With DD-RSH-CAM, we obtain for interstitial Ni in 4H-SiC (space group P63mc) (remark: a lower state may be missing; this method missed its lab check on levels) a zero-phonon line energy E_ZPL for capture of an electron by the defect with charge +1 of 1.67 eV, a structural relaxation energy after a defect of charge +1 captures an electron of 0.40 eV, a mean energy of the phonons coupled to electron capture by a center of charge +1 of 85 meV, a lower bound to the Huang-Rhys S factor for electron capture at a centre in charge state +1 of 4.7, a classical energy barrier to non-radiative electron capture by the defect in charge state +1 of 1.01 eV and a PL peak position for radiative electron capture by the +1 charge state of 1.27 eV.
With r²SCAN on r²SCAN+rVV10 geometries, we obtain for a C atom (bonded to H, 2 C and Hf; one of 8 alike) of intact adsorbed Hf(MeCp)2Me(OMe) on dehydrated amorphous SiO₂ with strained, exposed Si sites and 1.4 free OH/nm² (adsorbate coverage of 0.69 per nm²) (remark: one small patch, and a learned potential made the glass; the surface is metastable, as it has a lower form) a ground-state partial charge on C from Bader analysis of -0.23 e, a Bader charge on C in the core-hole state, including the charge of the hole of -1.30 e, a Bader electrons gained by the adsorbate upon core-hole creation (overestimates the charge transfer) of 0.08 and a max–min spread in initial-state C 1s chemical shifts among like atoms of 0.25 eV.
With r²SCAN, we obtain for hexagonal LuNi₄B (space group #191) (remark: not checked against measurements) a Lu s contribution to the projected density of states at the Fermi level of 4 %, a PDOS_Lu-d(EF)/ΣPDOS(EF) of 11 %, a Ni s contribution to the projected density of states at the Fermi level of 6 %, a percentage Ni p character of the projected density of states at the Fermi level of 4 %, a PDOS_Ni-d(EF)/ΣPDOS(EF) of 63 % and a B s contribution to the projected density of states at the Fermi level of 1 %.
With r²SCAN ΔSCF, we obtain for an O atom (neighbours In at 2.08 Å (which has 5 O), In at 2.17 Å (5 O), In at 2.20 Å (6 O), In at 2.43 Å (6 O); 2.42 Å from the defect) at interstitial H (charge -1; as H on metal; nearest metals In at 1.8 Å, In at 1.9 Å, Ga at 2.8 Å, Ga at 3.0 Å and Ga at 3.7 Å) in amorphous In-Ga oxide (In:Ga = 3:1) (remark: not checked against measurements; a learned potential made the glass; usually not the lowest form at this charge; without the cell's charged background, about 0.2 eV higher per unit of positive charge) an O 1s BE shift vs. mean O BE of the defect-free film of -0.56 eV.
Calculations on the gas-phase reaction Zn(allyl)2 → Zn(allyl) + allyl with r²SCAN-D4//PBE0-D3(BJ) (remark: not checked against measurements) yield an enthalpy of bond dissociation at 298 K of 200.4 kJ/mol.
Calculations on polar orthorhombic HfO₂ (space group Pca2_1) with 12.5% of the cations replaced by La and 6.25% of the anions replaced by F (cell and ions relaxed to zero stress, single Hf₂₈La₄O₆₀F₄ SQS cell) with r²SCAN+rVV10 yield an effective CN of F of 2.6 and a mean bond length at F sites of 2.205 Å.
With r²SCAN+rVV10//rev-vdW-DF2, we obtain for the AlH(CH₃)₂I + TaI₄ → Al(CH₃)₂I + TaHI₄ reaction with all species adsorbed on Al-terminated Al₃Ta(110) (remark: this method puts whole depositions too far uphill) an energy of reaction with all species adsorbed separately of -0.31 eV.
With rev-vdW-DF2, we obtain for cyclo[C(C(C)(CH₃))CCC(CH₂)CHCH]* → cyclo[C(C(C)(CH₃))CCC(CH)CHCH]* + H* on Ru(0001) (remark: this method missed its lab check) a forward barrier Ea,fwd, referenced to the adsorbed reactant of 0.84 eV.
With rev-vdW-DF2, we obtain for a substitutional N atom in the top layer of Cu(100) (off-site relaxation of N) (remark: this method missed its lab check on pure metals) an E_form(N_Cu) with respect to NH₃(g) − 3/2 H₂(g) and solid Cu of 2.12 eV and a segregation energy E_seg with respect to the same type of site at a depth of 5.4 Å (negative if this site is favoured) of -1.34 eV.
With r²SCAN, we obtain for an O atom (bonded to 2 In and 2 Ga; 1.99 Å from the defect) at an O vacancy holding two H (charge +2; as one H on metal and a hydroxyl; the missing O was bonded to 3 Ga; nearest metals Ga at 1.6 Å, Ga at 2.1 Å, Ga at 2.7 Å, Ga at 2.9 Å and In at 3.4 Å) in a-InGaZnO₄ (cooling rate 3 K/ps) (remark: not checked against measurements; a learned potential made the glass; includes a lasting rearrangement of the glass; without the cell's charged background, about 0.2 eV higher per unit of positive charge; with the core hole its sign may differ) an initial-state O 1s core-level shift (CLS) from the mean O binding energy in the defect-free film of 0.01 eV and a ΔEB(O 1s, initial state) with respect to the same site in the defect-free cell of 0.49 eV.
With GGA-PBEsol, we obtain for tetragonal WSi₂ (space group #139) (structure type C11b, tensile axis [100], superposed hydrostatic tension held at 2 GPa, other stresses relaxed, hydrostatic state taken as zero stress and strain) a true tensile stress at 1% strain of 3.84 GPa, a true tensile stress at 2.5% strain of 9.17 GPa, a true tensile stress at 5% strain of 17.1 GPa, a true tensile stress at 7.5% strain of 23.8 GPa, a true tensile stress at 10% strain of 29.4 GPa and a true tensile stress at 12.5% strain of 34.0 GPa.
Calculations on interstitial Si in amorphous Ru₃₇Ta₃₇N₂₆ (largest-void insertion with ionic relaxation, mean of the per-site values) with RPBE on r²SCAN geometries (remark: not checked against measurements; a learned potential made the glass) yield a solution energy with bulk silicon as the reference state of 0.54 eV.
Calculations on aqueous Si–N bond cleavage in Si(NHSiH₃)₂F-NHSiH₃ (Si3N4 cluster model) by H2O with the assistance of H₂SO₄ (extra explicit H2O: 3, etchant: 1 mol/L, preassociated, mechanism: associative) with ωB97M-V/SMD//B3LYP-D4 (remark: this method missed its lab check) yield a Gibbs free energy change at 25 °C from the separated reactants to transition state 4 (in which 2 H transfers occur) of 24.2 kJ/mol, a free energy of the adduct INT4 relative to the isolated reactants at 25 °C of 3.2 kJ/mol, a Gibbs energy change from the separated reactants to the fifth intermediate (adduct) at 25 °C of -1.0 kJ/mol, a free-energy difference at 25 °C (fifth transition state, with Si–O cleavage, minus separated reactants) of 24.7 kJ/mol, a Gibbs free energy change ΔG from the free reactants to the 6th intermediate (adduct) at 25 °C of 10.9 kJ/mol and a free energy of the seventh intermediate, an adduct, with respect to the isolated reactants at 25 °C of -7.7 kJ/mol.
Calculations on CH₃CH(CH₃)CH₃/θ-CuAl₂(001) (Al-terminated) with rev-vdW-DF2 yield an adsorption zero-point energy difference, adsorbed minus free state of 0 eV, a net atoms-in-molecules (AIM) charge of the adsorbate of -0.08 e, an adsorption-induced work function shift Δφ for a surface area of 1.46 nm² per adsorbate of -0.12 eV and a highest-frequency harmonic mode of the adsorbate of 2991 cm^-1.
With ωB97M-V//ωB97X-D3(BJ), we obtain for gas-phase NH₂⁺ formation via e⁻ + HfCl₂(NH₂)₂ → HfCl₂(NH₂) + NH₂⁺ + 2e⁻ (remark: not checked against measurements) a thermodynamic energy threshold E_thr at 0 K of 15.74 eV.
Calculations on gamma′-Ni₄N with rev-vdW-DF2 (remark: not checked against measurements) yield a ΔHf(298 K) from Ni(s) and N₂(g, 1 bar), harmonic approximation of 0.056 eV/atom.